Sn2Si3Ge3 (No. 8) by DFT-LDA (remark: doubtful: it includes the strain energy of another functional's geometry) -> enthalpy of mixing ΔH_mix from the Imm2 end members SnSi3 and SnGe3 12.30 meV/atom